r2SCAN meta-GGA run on As4SSe5 (C2/m) finished: average nearest-neighbor distance at the 6-coordinate As site = 2.738 angstrom
r2SCAN meta-GGA run on LaPdPtGe2 (F222), F222 order finished: formation energy from the elements = -0.92 eV/atom
SevenNet-l3i5 (machine-learned potential) run on Fe3 Ni4 V2 (C2/m, monoclinic) finished: formation energy from the elements = -0.19 eV/atom
HSE06+D3 run on C6H2B2Cl2O4 (P-1, triclinic) finished: computed electronic band gap = 4.59 eV
DFT-LDA run on Rb1 Te1 (Pbam, orthorhombic), uniaxially strained by +2.4% along [100], zero transverse strain (remark: doubtful) finished: conduction-band effective mass = 0.72 m0
HSE06 hybrid DFT run on Ag4 Li1 Zn4 (I4/mmm, tetragonal) finished: density of states within about 0.2 eV of the Fermi energy = 0.226 states/eV per atom
r2SCAN meta-GGA run on Cd3 Mg1 Te4 (P21/m, monoclinic) finished: crystal density = 6.436 g cm⁻³, mean nearest-neighbour distance = 2.915 angstrom, length of lattice vector a = 7.437 angstrom, b lattice parameter = 4.283 angstrom, lattice parameter c = 14.33 angstrom, lattice angle β of the conventional cell = 99.69 °
DFT (PBEsol) run on Ga2 In2 N7 Sc3 (I4mm, tetragonal) finished: atomic volume = 11.2 Å³ per atom
r2SCAN meta-GGA run on Mg3 S4 Se2 Zn3 (P3m1, trigonal), under uniaxial strain of -2% in the [1-100] direction finished: atomic volume = 22.0 Å³ per atom
mBEEF run on Co3 Ge4 Ni4 Ru1 (P3m1, trigonal) finished: net magnetic moment μ = 0.31 μ_B/atom
HSE06+D3(BJ) run on Ga1 In2 S1 Te2 (P4mm, tetragonal) finished: computed electronic band gap = 0.00 eV
DFT (PBEsol) run on Cl6 Fr2 K1 Sc1 (Fm-3m, cubic) finished: B0 = 20 GPa
r2SCAN meta-GGA run on Ge1 Ni5 Pb1 (P4/mmm, tetragonal), in the Pt5PbGe lattice finished: density of states within about 0.2 eV of the Fermi energy = 0.483 states/eV per atom, GH = 19.56 GPa, aggregate Young's modulus Y (VRH) = 47.35 GPa, C11 = 66.56 GPa, C12 = 23.03 GPa, C13 = 8.55 GPa
HSE06 hybrid DFT run on Ca1 Cd1 O6 W1 Zn1 (R3, rhombohedral) finished: 589 nm reflectivity = 11.90 %, refractive index at a wavelength of 589 nm = 2.053, absorption index k at 589 nm = 0.000, refractive index at a wavelength of 193 nm = 1.672, absorption index k at 193 nm = 1.159
r2SCAN-L run on Pt4Ag3 (R3) finished: density of states within about 0.2 eV of the Fermi energy = 0.706 states/eV per atom
r2SCAN meta-GGA run on ZrTa5C3Ge3 (P3m1) finished: formation energy from the elements = 0.09 eV/atom
TM run on Cu1 Ge1 O1 S1 (P4/nmm, tetragonal) finished: density of states within about 0.2 eV of the Fermi energy = 0.344 states/eV per atom
r2SCAN meta-GGA run on PbSn4CdSe6 (P2/m) finished: average nearest-neighbor distance at the 6-coordinate Cd site = 2.917 angstrom
WC run on Rb3Cl2Br (P-3m1) finished: computed electronic band gap = 4.52 eV
HSE06 hybrid DFT run on Ba1 Co4 P4 Y1 (P4/mmm, tetragonal), 3 GPa finished: atomic volume = 14.8 Å³ per atom
rVV10 run on L12 Ni3Ge (Pm-3m) finished: B0 = 182 GPa
SevenNet-0 (machine-learned potential) run on La4 N4 Pd1 Zn1 (Cmmm, orthorhombic) (remark: without LO-TO splitting) finished: ω_max(Γ) = 435 cm⁻¹
ADP (force field) run on Cu6 Ta7 (R-3m, rhombohedral) (remark: without LO-TO splitting) finished: ω_max(Γ) = 295 cm⁻¹
SevenNet-l3i5 (machine-learned potential) run on H6 Ti1 Y1 (Fm-3m, cubic) (remark: without LO-TO splitting) finished: ω_max(Γ) = 2126 cm⁻¹